Calculated properties

With r2SCAN+rVV10, we obtain for the reaction (O)2Ta(NMe2)3* + H2O → (O)2Ta(NMe2)2(OH)* + HNMe2 (co-reactant's ligand exchange; following O-H* + Ta(NMe2)5 → O-Ta(NMe2)4* + HNMe2 and then O-H* + O-Ta(NMe2)4* → (O)2Ta(NMe2)3* + HNMe2; the grafted Ta is bonded to two O of the surface) on amorphous SiO2 with 4.1 OH per nm² (1.45 nm² cell) (remark: one patch of a glass that a learned potential made) a saddle-point distance R(H···N) of the bond formed in the reaction of 1.44 Å, a saddle-point distance R(Ta···O) of the bond formed in the reaction of 2.24 Å, a TS bond length of the scissile O-H bond of 1.11 Å, a TS bond length of the scissile Ta-N bond of 2.16 Å and a lower limit on ν$_i$ of the TS imaginary mode of 492 cm-1.